* one O atom on free-standing monolayer h-BN with a divacancy, where it lands: HSE06-D3(BJ) on r2SCAN+rVV10 geometries largest antiparallel atomic moment, magnitude in the PAW sphere 0.63 Bohr magnetons, maximum atomic magnetic moment, absolute value integrated over the PAW sphere 0.63 Bohr magnetons, calculated Γ-point band gap (70-atom sheet supercell) 2.86 eV
* one He atom on unsupported pristine monolayer MoSe2 in the 1H phase, at the in-pore minimum: HSE06-D3(BJ) on r2SCAN+rVV10 geometries largest antiparallel atomic moment, magnitude in the PAW sphere 0.88 Bohr magnetons, maximum atomic magnetic moment, absolute value integrated over the PAW sphere 0.88 Bohr magnetons, calculated Γ-point band gap (81-atom sheet supercell) 1.56 eV
* graphene (free-standing) with a six-atom, single-ring vacancy, plus one Cl atom, at the point of landing: r2SCAN+rVV10 largest antiparallel atomic moment, magnitude in the PAW sphere 0.56 Bohr magnetons, maximum atomic magnetic moment, absolute value integrated over the PAW sphere 0.57 Bohr magnetons